{"compound": "pre-reactive complex in the gas-phase insertion reaction of CuI with SiCl₂ to give Cu(SiCl₂I)", "system": "singlet", "method": "r2SCAN-D4//ωB97X-D3(BJ)", "remark": "not checked against measurements", "enthalpy at 298 K relative to the separated reactants [kJ/mol]": -178.9}